DFT results

Au (No. 225), unsupported Ø 0.99 nm nanowire with [111] axial orientation, made, 31 atoms per repeat, 300 K, current along the wire
functional: r2SCAN meta-GGA
remark: not checked against measurements
G_ball: 7.85 G₀
ballistic conductance per unit area: 0.798 ×10¹⁵ S/m²
ratio of ballistic conductance per cross-sectional area to that of the bulk: 0.945
conductivity ratio σ/σ_bulk assuming equal, constant relaxation times: 0.570

RuAl (No. 221), unsupported Ø 1.56 nm nanowire with [111] axial orientation, made, 74 atoms per repeat, as Al37Ru37, 300 K, current along the wire
functional: PBEsol on rescaled r2SCAN geometries
remark: not checked against measurements; functionals differ widely on its moments; the k-mesh may miscount a channel
ballistic-limit conductance (chemical potential shift Δμ = -0.2 eV): 17.2 G₀
ballistic-limit conductance (chemical potential shift Δμ = -0.1 eV): 13.9 G₀
ballistic-limit conductance (chemical potential shift Δμ = +0.1 eV): 12.3 G₀
ballistic-limit conductance (chemical potential shift Δμ = +0.2 eV): 10.8 G₀